Calculated properties

| Compound | Case | Functional | Remark | Result |
|---|---|---|---|---|
| underdense amorphous InGaZnO₄ of density 5.53 g/cm³ | O atom (neighbours Ga at 1.87 Å (which has 4 O), Ga at 1.91 Å (4 O), Ga at 2.01 Å (4 O); 2.73 Å from the defect) at an O vacancy with one H 2.6 Å away (charge 0; as H on metal; the missing O was bonded to 1 Ga and 3 Zn; the metals nearest to the vacant site are Ga at 2.0 Å, Zn at 2.3 Å, Zn at 2.6 Å, Zn at 2.8 Å and Zn at 3.3 Å) | r2SCAN | a learned potential made the glass; the structure isn't a minimum in HSE06; it may ionize in a larger cell; this form is never the stable one in HSE06 | local s spin magnetization inside the PAW sphere 0.009 electrons; spin-up minus spin-down p occupancy of the atom's PAW sphere 0.029 electrons |
| non-crystalline In-Zn oxide of metal composition In:Zn = 1:1 | In atom (neighbours O at 2.12, 2.43 and 2.45 Å; H at 1.76 Å; nearest metal Zn at 3.09 Å; 1.69 Å from the defect) with the most spin in its sphere at an O vacancy with one H 2.7 Å away (charge 0; as H on metal; the missing O was bonded to 2 In and 1 Zn; the metals nearest to the vacant site are In at 1.7 Å, Zn at 2.1 Å, In at 2.2 Å, In at 3.1 Å and Zn at 3.7 Å) | r2SCAN | a learned potential made the glass; this form is never the stable one in HSE06 | local s spin magnetization inside the PAW sphere 0.070 electrons; spin-up minus spin-down p occupancy of the atom's PAW sphere 0.128 electrons; d-orbital spin population in the atom's PAW sphere 0.003 electrons |